DFT results

Formula & Space group & Case & Theory & Remark & Calculated band gap [eV] \\
\hline
SrSbO3 & C2/m & - & PBEsol+D3(BJ) & - & 0.94 \\
SiC2N4 & Pn-3m & +1.2% isotropic strain within the (111) plane & DD-PBE0 & doubtful: the step to a band edge, which was taken from another method's bands, may not hold here & 7.27 \\
HfPtS3Te & P3m1 & +4.5% [0001] uniaxial strain & HSE06 & - & 0.78 \\
Ag4Cd2SiGeS8 & Pm & -2% isotropic strain within the (001) plane & HSE06 & - & 2.09 \\
Al5SiS4 & I4/m & - & rMS-RPBEl & - & 0.00 \\
La2WO6 & Pmn21 & -1.5% biaxial strain in the (001) plane & HSE06 & - & 4.37 \\
SrNiPb3 & I4mm & in the SrNiGe3 lattice & r²SCAN-L & - & 0.00 \\
WHfS2Te2 & P-3m1 & - & HSE06+D3(BJ) & - & 0.00 \\
TlSnSbBr6 & P312 & in the TlGeSbBr6 lattice & HSE12s & - & 2.38 \\
ZnScAlTe4 & I-4 & - & AM05 & - & 1.40 \\
Co4Cu & I4/m & - & LDA & - & 0.00 \\
KRb3Li4Te4 & I4mm & -1.5% biaxial strain in the (001) plane & r2SCAN & - & 2.89 \\